Simulation summary

reaction of the F⁻ anion with Si(NH2)3–NHBH2 (model compound for SiBN) that cleaves the Si–N linkage in water, 1 M etchant, 3 more waters treated explicitly, associative channel
functional: LC-ωPBE-D3(BJ)/SMD//B3LYP-D4
remark: this method missed its lab check; ωB97M-V's Si-N barriers are far below those from measured etch rates
Gibbs energy barrier at 25 °C (largest rise from the reactants or any minimum reached first): 119.1 kJ/mol
log10 of the Eyring rate per bond in s⁻¹ (25 °C, 1 mol/L of etchant): -8.1

a-SiO2 with Si-CH3 species at an areal density of 4.1 nm⁻², etch step (*O)2Si(CH3)2 + H2O(g) → (*O)2Si(CH3)(OH) + CH4(g) (H2O replacing CH3), Si site, starting coordination 2 O (1.64, 1.65 Å) + 2 C (1.84, 1.85 Å), rupture of the 1.85 Å bond, lateral cell area 1.45 nm²
functional: r2SCAN+rVV10
remark: not checked against measurements; may include the release of crowding strain; one patch of a glass that a learned potential made; one site of one small amorphous model
reaction energy (from the separated reactants to the separated products): -1.23 eV
reaction energy (from the separated reactants to the adsorbed products, before desorption): -1.50 eV

BH2N(CH3)2(ads) on Mo(111)
functional: rev-vdW-DF2
remark: this method missed its lab check
adsorption energy (negative if bound): -1.92 eV
formation energy (against BH3(g), NH3(g), CH4(g) and H2(g)): -1.71 eV

atomic H adsorbed on GaN(0001), with H on three in four of the top Ga atoms, coverage 0.95 per nm²
functional: r2SCAN+rVV10
remark: the slab has an unscreened polarization field; at best metastable, as a reacted form is lower in r2SCAN+rVV10; a bond of the surface opens
shortest bond from adsorbate H to surface N: 1.03 Å